I41/amd YSi2(001) on Pm-3m NiAl(110)
functional: r2SCAN+rVV10
interfacial work of separation: 2.44 J/m²
shortest nearest-neighbour distance across the interface: 2.31 Å
work function of YSi2 minus that of NiAl: -0.32 eV

a-Y0.8Al0.2O1.5/GaN stack
functional: r2SCAN with hybrid band edges
remark: a learned potential made the glass
hole injection barrier: 1.092 eV

VN–GaP(001) interface
functional: r2SCAN with HSE06 band edges
remark: this method failed a lab check: a barrier's change between two contacts on one III–V crystal; this method failed a lab check: a barrier's change between two nitrides or other such compounds on Si or Ge
n-type Schottky barrier height: 1.35 eV
p-type Schottky barrier height: 0.89 eV

Ti5Si3(10-10) on an YN(100) substrate
functional: r2SCAN+rVV10
remark: this method failed a lab check: work of separation
interfacial work of separation: 2.76 J/m²